Simulation summary

- GaScSe2O6F2 (Pm): optB88-vdW calculated band gap 2.94 eV
- intermetallic CuPdNi2 (P2/m): DFT-PBEsol density of states within about 0.4 eV of the Fermi level 1.347 states/eV per atom, spin polarisation near the Fermi level -47.12 %, highest zone-centre vibration of the computed cell 313.2 cm⁻¹, largest spin moment on one atom 0.614 μB, energy of mixing from PdNi and CuNi in the R-3m structure 1.497 meV/atom